DFT results

Si in place of Hf at the 180° domain wall on (010) in polar orthorhombic (Pca21) Hf0.5Zr0.5O2, with the tetragonal pattern kept and the polar layers in register, cations ordered in planes that alternate along c, at -2% biaxial strain across the polar axis, charge 0, defect at (0, 0, 0) of the non-polar parent's cell, one defect per 53 Å² of wall | HSE06 on r²SCAN+rVV10 geometries (remark: not checked against measurements) | magnitude of the defect energy difference between the two domains: 0.003 eV
Sr_Hf point defect in Pca21-HfO<sub>2</sub>, located at the 90° domain wall (head-to-tail configuration, wall plane (011)), (a,c,b) twin with b↔c, q = -2 defect at (0, 0, 0) in nonpolar parent cell coordinates, DW area 74 Å² per defect | LDA on r²SCAN+rVV10 geometries (remark: not checked against measurements; the periodic cell distorts the wall's potential step; uncorrected for its images' field, which can attract the wall) | magnitude of the defect energy difference between the two domains: 0.000 eV